Calculated properties

We ran GGA-PBEsol on SnAu2SSe2 (Cmc2_1) and found that its lowest ω_opt(Γ) (< 0 if imaginary) is 23.63 cm-1.

We ran r²SCAN on In5GaAs2Bi4 (C2) (on the lattice of In5GaAs2Sb4) and found that its lowest ω_opt(Γ) (< 0 if imaginary) is 19.74 cm-1.

When MoNi5 (Cmmm) (at 8 GPa) is calculated with OFR2, the volume is 10.8 A^3/atom.

When GaInMg2Li2O6 (C2) is calculated with SG4, the bulk modulus K is 139 GPa.